Calculated properties

Calculations on ZrSnSe3S (space group Pmn21) with r2SCAN+rVV10 yield a density of states at the Fermi energy including spin-orbit interaction of 0.04 per eV per atom.
Calculations on tetragonal intermetallic SrLa2Au (space group P4mm) with r2SCAN (remark: metallic, and in good metals electrons carry most of the heat) yield a K/G of 1.63, a longitudinal wave velocity of 2.67 km/s, a shear-wave speed c_s of 1.55 km/s, a mean sound velocity v_m of 1.72 km/s, a Debye temperature of 156 K and a κ_min of 0.30 W/(m·K).
With HSE06, we obtain for rhombohedral sodium lithium scandium chloride (Na2LiScCl6) (space group R3) a calculated E_g of 5.62 eV.
With r2SCAN, we obtain for monoclinic intermetallic La4Ni2Zn3 (space group P2/m) a free-carrier plasma energy without interband screening of 3.30 eV, a lowest of the three principal unscreened plasma energies of 2.69 eV, a first (lowest) plasmon energy of 12.02 eV, a −ε_1/ε_2 at 633 nm of 0.24, a total solar absorptance of an opaque surface of 37 % and a T_lum (film thickness 10 nm) of 25 %.